Simulation summary

CoAl4 [R-3m] was studied in PBEsol+SOC, where its near-Fermi-level density of states (DOS, window half-width ≈ 0.2 eV) equals 0.490 states/eV per atom, its largest local magnetic moment (spin contribution) equals 0.604 Bohr magnetons and its maximum absolute m_orb over all atomic sites equals 0.023 Bohr magnetons. NiAs-type AlAs [P63/mmc] was studied in optB88-vdW, where its near-Fermi-level density of states (DOS, window half-width ≈ 0.2 eV) equals 0.229 states/eV per atom and its average Fermi velocity equals 5.972 10⁵ m/s. CdSiN2 [R-3m] (on the lattice of CdCN2) was studied in HSE06, where its near-Fermi-level density of states (DOS, window half-width ≈ 0.2 eV) equals 0.088 states/eV per atom. Within optB88-vdW, PdAu2Sn4 [R-3m] is found to have a near-Fermi-level density of states (DOS, window half-width ≈ 0.2 eV) of 0.454 states/eV per atom. Within HSE06, Ni₆GeSi₂ [P6̄, No. 174] (on the lattice of Pd6GeSi2) is found to have a near-Fermi-level density of states (DOS, window half-width ≈ 0.2 eV) of 0.259 states/eV per atom. Within BEEF-vdW, Pd₂Ti₃ [I4/mmm, No. 139] is found to have a near-Fermi-level density of states (DOS, window half-width ≈ 0.2 eV) of 1.184 states/eV per atom. AgSbSn [I4mm, No. 107] was studied in r²SCAN+SOC, where its near-Fermi-level density of states (DOS, window half-width ≈ 0.2 eV) equals 0.456 states/eV per atom. Within PBEsol, AlZnAu₂Li [P3m1, No. 156] is found to have a near-Fermi-level density of states (DOS, window half-width ≈ 0.2 eV) of 0.319 states/eV per atom, a G_H of 32.78 GPa, a polycrystalline Young's modulus (Hill) of 87.69 GPa, a C11 of 118.7 GPa, a C12 of 54.91 GPa and a C13 of 68.99 GPa.